[CrO$_{3}$(C$_{2}$H$_{5}$NO$_{2}$)] in water, tetrahedral, singlet, ligand bound by 1 carboxyl O, protonated at amine N; ligand, in any protonation state: glycinate by B3LYP-D4/C-PCM with no outer waters => Cr–O coordination distance for the bound carboxyl group 1.838 angstrom, r$_{min}$(Cr–O$_{oxo}$) 1.593 angstrom, maximum Cr=O distance 1.604 angstrom